Zr2CoGa3 (space group P63/mmc, no. 194), (10-10) surface plane, thickness t = 4.5 Å; PBEsol (remark: doubtful); spin polarisation near the Fermi level: -2.88 %
InFeF3 (space group Pm-3m), Hg substituting for In, 1 in 8; r2SCAN-L; spin polarisation near the Fermi level: -99.99 %; total magnetization of the cell: 33 μB; largest on-site spin moment: 3.768 μB
BaFeRhP2 (space group I-4m2, no. 119), (100) surface plane, thickness t = 3.8 Å; r2SCAN (remark: doubtful); spin polarisation near the Fermi level: -21.83 %
Fe6NiGaN2 (space group Fm-3m); SOGGA (remark: doubtful: the result may owe much to the strain of another method's geometry); spin polarisation near the Fermi level: -39.19 %; largest on-site spin moment: 2.024 μB